When MoNb2 (space group P4/mmm) is calculated with BEEF-vdW, the density of states within about 0.4 eV of the Fermi energy is 1.003 states/eV per atom.

We ran hybrid DFT (HSE06) on AgCuTi2 (space group P4mm) and found that its density of states within about 0.4 eV of the Fermi energy is 0.444 states/eV per atom.